Compound & System & Theory & Remark & Work function of the uncoated surface [eV] \\
\hline
bare Al(111) surface & ordered monolayer of the carboxylic acid C12H22O2 (R-COOH → RCOO* + ½ H2, R = undec-10-enyl), molecules packed at 4.84 per nm², 1 to a cell & rev-vdW-DF2 & not checked against measurements & 4.32 \\